Simulation summary

At the r2SCAN with semicore states level, an O atom (bonded to 2 In and 1 Ga at 1.91 to 2.12 Å) in reduced-density amorphous InGaZnO4 (ρ = 4.75 g cm⁻³) (defect-free, quenched sample 4) (remark: such values missed their lab check; a learned potential made the glass) shows an electric quadrupole coupling constant C_Q of the O-17 nucleus of 5.94 MHz.